{"compound": "Bi4Sn2ZnHg", "space_group": "#82", "method": "DFT (LDA)", "lowest Γ-point phonon frequency excluding acoustic modes (imaginary reported as negative) [cm⁻¹]": 16.36}
{"compound": "ZnCd2MgSO3", "space_group": "#6", "system": "+0.8% axial strain in the [010] direction", "method": "hybrid DFT (HSE06)", "lowest Γ-point phonon frequency excluding acoustic modes (imaginary reported as negative) [cm⁻¹]": 67.21}